Compound; Space group; Case; Functional; Remark; Result
exchange reaction MoF6(g) + AlCl3(g) → MoClF5(g) + AlCl2F(g); -; -; CCSD(T)//ωB97X-D3(BJ); "not checked against measurements; its basis overbinds saddles with such heavy atoms, so the barrier is probably too low"; transition-state enthalpy at 298 K (relative to the separated reactants, singlet path, step 2 of 2) -5.5 kJ/mol
beta-Ga2O3; C2/m; threefold (two octahedral Ga neighbors) O site; HSE06; -; "on-site force constant of O (softest direction) 6.4 eV/Å²; on-site force constant of O (intermediate direction) 15.1 eV/Å²; on-site force constant of O (stiffest direction) 26.9 eV/Å²"
the aqueous cleavage of the Si-N bond of Si(OH)2-NH in the ring Si(OH)2NH(SiH2NH)2 (a cluster model of silicon nitride) by water (helped by H3PO4); -; 3 further explicit waters, etchant at 1 mol/L, associative path; ωB97M-V/C-PCM//B3LYP-D4; this method missed its lab check; "Gibbs energy of the fourth transition state relative to the separated reactants (Si-N breaks, 25 °C) 41.5 kJ/mol; Gibbs energy of the product complex relative to the separated reactants (25 °C) -19.4 kJ/mol"
MgLu2Ge2; P4/mbm, #127; at the r2SCAN equilibrium geometry; r2SCAN+SOC + Boltzmann transport with a constant mean free path; the same calculation in r2SCAN missed its lab check; "apparent carrier density from the size of the mean Hall coefficient at 295 K 1.62 ×10²² cm⁻³; Hall mobility at 295 K per nm of mean free path 1.18 cm²/(V s)"
non-crystalline In–Ga–Zn oxide with [In]:[Ga]:[Zn] = 1:1:2; -; "O atom (bonded to 2 In and 2 Zn; 3.57 Å from the defect) at an O vacancy holding one H (charge +1; as H on metal; the missing O was bonded to 2 In and 2 Zn; nearest metals Zn at 1.8 Å, In at 2.1 Å, In at 2.3 Å, Zn at 2.5 Å and In at 3.1 Å)"; LAK on r2SCAN geometries; "such values missed their lab check; a learned potential made the glass"; quadrupole coupling C_Q of ¹⁷O -1.68 MHz
theta-Al2O3; -; O vacancy defect (Vac_O), charge +1, spin 1/2, on the O site with 3 Al at a mean 1.83 Å, about Cs symmetry, nucleus: O with 4 Al at 1.84 to 1.99 Å, 4.19 Å from the atom with the most spin; r2SCAN on HSE06 geometries; "this charge is never the stable one; in a test radical the isotropic part was over 25% off the all-electron value"; "isotropic ¹⁷O hyperfine coupling a -24.3 MHz; axial ¹⁷O hyperfine coupling b (A∥ = a + 2b) -3.64 MHz"
ZrCl3⁺ + OCH2CF3 + 2e⁻ channel in electron ionization of gas-phase ZrCl3(OCH2CF3); -; -; ωB97M-V//ωB97X-D3(BJ); not checked against measurements; thermochemical threshold energy at 0 K 12.84 eV
adsorbed Rh4 cluster on an α-cristobalite SiO2(101) slab with areal densities of 2.4 nm⁻² for OSi(CH3)3 and 2.4 nm⁻² for OH; -; unreacted adsorbed state; r2SCAN+rVV10; "this method missed its lab check; may include a change of the surface itself; an atom lies within the surface; rests on an intact structure that is metastable against reacting with the surface; the flat form isn't level"; energy of the heaped or upright form less the flat-lying form -0.53 eV